r²SCAN+rVV10 run on Li3LaCrN3 in R-3 finished: calculated minimum direct energy gap = 0.75 eV
HSE run on Cs2Tl3I7 in Amm2 finished: calculated minimum direct energy gap = 1.02 eV
r²SCANh run on AcGaO3 in Pm-3m finished: calculated minimum direct energy gap = 5.02 eV, theoretical density = 9.41 g/cm^3
r²SCAN run on ZrNb4O8 in P63/mmc finished: calculated minimum direct energy gap = 1.03 eV
HSE run on RbGe2Br5 in Ama2 finished: calculated minimum direct energy gap = 3.11 eV
HSE run on CeHg2F8 in I-42m finished: calculated minimum direct energy gap = 3.71 eV
HSE run on Li5GeN3 in Pmmn finished: calculated minimum direct energy gap = 3.12 eV
r²SCAN+U run on LiMnCrO4 in P2/m finished: calculated minimum direct energy gap = 2.13 eV
HSEsol run on CsNbBr3Cl3 in R3m finished: calculated minimum direct energy gap = 2.65 eV, theoretical density = 3.27 g/cm^3, ΔE vs. competing phases = 8 meV/atom
HSE run on ZrGeO4 in I41/amd finished: calculated minimum direct energy gap = 6.31 eV
HSE run on Ba2LaBiO6 in Fm-3m finished: calculated minimum direct energy gap = 4.25 eV, theoretical density = 6.97 g/cm^3, ΔE vs. competing phases = 31 meV/atom [experimental value: Ba2LaBiO6 (monoclinic double perovskite, C2/m): optical gap = 1.77 eV (powder, diffuse reflectance)]
HSE run on Li2Ag2TiS4 in I-42m finished: calculated minimum direct energy gap = 2.72 eV, theoretical density = 3.51 g/cm^3, ΔE vs. competing phases = -6 meV/atom